La₃ScO₆ [R3̄]
functional: revTPSS
remark: doubtful: it includes the strain energy of another functional's geometry
formation energy from the elements: -3.46 eV atom⁻¹

TaNbN₂ [P321], C_N (next to 2 Nb and 3 Ta), 1 in 18
functional: PET-MAD-S 1.6 (machine-learned potential)
ΔE_sub: 1.86 eV

Ni₃Al₂ [Fdd2], Co_Ni (site 1 of 2), 1 in 18
functional: DFT-HSE06
remark: doubtful: it includes the strain energy of another functional's geometry
ΔE_sub: 1.31 eV

AgAu₃Hg₄S₄ [P1̄]
functional: MACE-MPA-0 (machine-learned potential)
isotropic shear modulus μ (Hill approximation): 7.18 GPa
E_Hill: 19.57 GPa
highest zone-center phonon frequency of the computed cell: 331.5 cm⁻¹
ν (Hill average): 0.362
polycrystalline longitudinal sound velocity: 1.973 km s⁻¹
polycrystalline shear wave velocity: 0.916 km s⁻¹

La₄YSn₃ [I4/mcm], (101) face, 5.6 Å film
functional: HISS
density of states within about 0.2 eV of the Fermi energy: 0.714 states/eV per atom

Fe₂Pd₅ [P1̄], Mn_Fe, 1 in 8
functional: DFT (LDA)
density of states within about 0.4 eV of the Fermi energy: 0.850 states/eV per atom
spin polarization near EF: -51.35 %
net spin magnetization integrated over the cell: 32.46 Bohr magnetons
maximum local spin moment: 3.736 Bohr magnetons

Rb₂Zn₃S₄ [Ibam], Se_S, 1 in 16
functional: DFT-HSE06
calculated max. energy gap near EF: 3.674 eV
calculated ε(lowest unoccupied) − ε(highest occupied): 3.674 eV

Ti₂TaP [Cmcm]
functional: DFT-r2SCAN
bulk modulus B: 182 GPa